First-principles data

With HSE06, we obtain for S4 V1 Y1 (space group I4₁/a) an energy of formation of -1.26 eV/atom.
Calculations on Al3 As4 B2 Sb1 (space group R3m) with PBEsol yield an energy of formation of 0.06 eV/atom.
With AM05, we obtain for TiTaCoAl5 (space group P4/mmm) (remark: not the ground state) an energy of formation of -0.22 eV/atom.
With HSE06+D3(BJ), we obtain for BiHAt2 (space group P63/mmc) (remark: doubtful: it includes the strain energy of another functional's geometry) an energy of formation of -0.19 eV/atom.